Computed values

| Formula | Symmetry | System | Method | Remark | Substitutional energy [eV] |
|---|---|---|---|---|---|
| AuBa2Zn3 | Fmmm, #69 | Cu_Au, sublattice concentration 1/4 | PET-OMat-S (machine-learned potential) | - | 1.32 |
| B4Mo2NbV | Amm2, #38 | Al_B (site 1 of 3), sublattice concentration 1/12 | DFT-HSE06 | - | 3.09 |
| CuRhSnTi | F-43m, #216 | Hf_Ti, sublattice concentration 1/8 | PET-MAD-S 1.6 (machine-learned potential) | - | -0.20 |
| Ag2Al5Sr | Immm, #71 | Au_Ag, sublattice concentration 1/8 | DFT-PBEsol | - | -1.02 |
| Nb5Sn | C2/m | Al substituting for Sn, 1 in 4 | PET-OMat-S (machine-learned potential) | - | -0.10 |
| Ta15Nb | Cmmm | Ti substituting for Ta (site 2 of 7), 1 in 45 | optB88-vdW | doubtful: it includes the strain energy of another functional's geometry | 0.16 |
| tetragonal AgGaS2 | - | Sc_Ag, sublattice concentration 1/16 | DFT-r2SCAN | - | -0.71 |
| Ga2NiRhSr | I-4m2, #119 | Cu_Rh, sublattice concentration 1/5 | DFT-PBEsol | - | 1.17 |
| cubic antiperovskite Ca3OSn | - | Ge_Sn, sublattice concentration 1/8 | DFT (LDA) | doubtful: it includes the strain energy of another functional's geometry | 0.33 |
| Sc2Pt4AlSi3 | P-4m2 | Sb substituting for Si (8-fold site), 1 in 12 | PET-OMAD-S (machine-learned potential) | - | 1.13 |
| MoSi2-type AlCr2 | - | Si_Cr, sublattice concentration 1/18 | DFT-r2SCAN | - | 0.11 |
| AuCuF5 | C2/c, #15 | Cl_F (next to 1 Au), sublattice concentration 1/20 | r2SCAN+D3(BJ) | - | 1.13 |
| As4BGa7Sb4 | Amm2, #38 | Zn_Ga (site 3 of 5), sublattice concentration 1/14 | DFT-PBEsol | - | 0.27 |
| chalcopyrite CdP2Si | - | Pd_Cd, sublattice concentration 1/10 | r2SCAN+rVV10 | - | 0.65 |
| Ag2Ti | P6/mmm, #191 | Cd_Ag, sublattice concentration 1/18 | PET-OMat-S (machine-learned potential) | - | -0.08 |
| B3ReU | P6_3/mmc, #194 | Sr_U, sublattice concentration 1/6 | DFT-PBEsol | - | 3.32 |
| In7As2Sb5 | P1 | Sn substituting for In (site 1 of 7), 1 in 14 | DFT (LDA) | doubtful: it includes the strain energy of another functional's geometry | 0.50 |
| Cl4Li2Mg | Cmmm, #65 | Sb_Mg, sublattice concentration 1/4 | PET-OMat-S+D3(BJ) (machine-learned potential) | - | 5.41 |
| Sb2Sr | P2_1/m, #11 | La_Sr, sublattice concentration 1/8 | r2SCAN-L | doubtful: it includes the strain energy of another functional's geometry | -0.20 |
| La2BiO2 | I4/mmm | Sc substituting for La, 1 in 10 | DFT-HSE06 | - | 0.54 |
| Cu3Mg2Ni | R-3m, #166 | Zn_Mg, sublattice concentration 1/8 | DFT-r2SCAN | - | 0.38 |
| Al2Cu4Y | I4/mmm, #139 | Au_Cu, sublattice concentration 1/16 | mBEEF | doubtful: it includes the strain energy of another functional's geometry | -0.78 |
| 3R β-CuCNS | R3m | Se substituting for S, 1 in 8 | PET-MAD-S 1.6 (machine-learned potential) | - | 0.57 |
| Ge2Hf | C2/c, #15 | Ta_Hf, sublattice concentration 1/10 | optPBE-vdW | doubtful: it includes the strain energy of another functional's geometry | 1.41 |
| B2Nb3 | P4/mbm, #127 | Se_B, sublattice concentration 1/12 | TM | doubtful: it includes the strain energy of another functional's geometry | 1.41 |
| MgCu2SiS4 | Pmn21 | Ge substituting for Si, 1 in 4 | DFT-r2SCAN | - | 1.00 |
| Ir3Ru | C2/m, #12 | In_Ir (site 3 of 3), sublattice concentration 1/24 | DFT (LDA) | doubtful: it includes the strain energy of another functional's geometry | 0.64 |
| NNbTa | P-3m1, #164 | W_Nb, sublattice concentration 1/8 | DFT-r2SCAN | - | 1.52 |
| O3SnSr | Imma, #74 | Hf_Sr, sublattice concentration 1/8 | r2SCAN+rVV10+SOC | - | 2.86 |
| La2Ir4GaSi3 | C222 | Gd substituting for La, 1 in 6 | DFT-r2SCAN | - | -0.02 |
| CdIn4As4Se | R3m | Ge substituting for As (site 1 of 4), 1 in 16 | PET-OMat-S (machine-learned potential) | - | 1.27 |
| L12 TaIr3 | Pm-3m | Sc substituting for Ta, 1 in 8 | DFT (LDA) | doubtful: it includes the strain energy of another functional's geometry | -0.31 |